gaseous BMe2Ph⁻, doublet, anion of: dimethyl(phenyl)borane / ωB97X-D3(BJ) (remark: more diffuse functions might bind the anion more) / minimum center–ligand bond length r(B–C) 1.512 angstrom / longest B(center)–C(ligand) distance 1.613 angstrom / smallest ∠(C–B–C) 114 deg / maximum C-B-C angle 123 deg